Simulation summary

compound  space group  system  method  effective mass of electrons [m0]
Al3As2Sb  P3m1, no. 156  same cell size and shape as Ga3As2Sb  DFT (PBE)  0.09